First-principles data

CdNiF₄ (cadmium nickel fluoride) (Cmmm), (100) facet, thickness t = 10.4 Å by r²SCAN+rVV10 (remark: doubtful: it includes the strain energy of another functional's geometry) → surface energy per unit area 0.85 J/m2
CaRh₂GaGe (calcium rhodium gallium germanide) (I4mm), (100) facet, thickness t = 4.2 Å by HSE06 (remark: doubtful: it includes the strain energy of another functional's geometry) → surface energy per unit area 1.49 J/m2
Mn₆N (manganese nitride) (C2/m), neutral vacancy on the N sublattice (V_N), 28 atoms per supercell by HSE06 → density of states within about 0.4 eV of the Fermi energy 0.763 states/eV per atom
Ti₂CoCu intermetallic (Fm3̄m), (110) facet, thickness t = 8.4 Å by r2SCAN → density of states within about 0.2 eV of the Fermi energy 0.878 states/eV per atom
AsBa₄HgP₃Zn (P1) by PBEsol → hole eff. mass (directional harmonic avg.) 0.254 m_e, alloy formation enthalpy from the P1 parent compounds Ba₄Hg₂AsP₃ and Ba₄Zn₂AsP₃ 3.031 meV/atom
Pd₈Te (palladium telluride), (110)-oriented film, about 12 Å thick, with nickel in place of the outermost palladium by HSE06 (remark: doubtful) → E_vac − E_F 4.08 eV
4H-Ge (P6₃/mmc), Mo at a substitutional site (Mo_Ge) (site 2 of 2), 1/32 substitution by LDA (remark: doubtful: the moment doesn't fit the electron count, so bands are partly filled on this k-mesh) → net magnetic moment of the simulation cell (spin only) 0.761 μB, highest spin magnetic moment among all atomic sites 0.613 μB
ZnAl intermetallic (P4/nmm), neutral Al on the Zn site (Al_Zn), aluminum-rich, 32 atoms/cell by r2SCAN → ΔE_f 0.08 eV
ZrWMo₂S₈ (zirconium tungsten molybdenum sulfide) (P3m1), Bi atom occupying a Mo lattice site (Bi_Mo) (site 2 of 2), 1/8 substitution by GFN1-xTB (tight binding) (remark: doubtful: it relaxed to a cell whose proportions differ from the given one's by over 8%) → density of states within about 0.4 eV of the Fermi energy 0.213 states/eV per atom
Ru₃Ge₇ (ruthenium germanide) (Im3̄m), neutral vacancy on the Ge sublattice (V_Ge) (7-fold site), 40 atoms per supercell by BEEF-vdW → density of states within about 0.4 eV of the Fermi energy 0.402 states/eV per atom
YMnCrSi₂ (yttrium manganese chromium silicide) (I4̄m2), Fe atom occupying a Mn lattice site (Fe_Mn), 1/5 substitution by r2SCAN (remark: doubtful) → energy of substitution 0.39 eV
As₂BiSeY₄ (P2/m) by r²SCAN-L → density of states within about 0.4 eV of the Fermi energy 0.281 states/eV per atom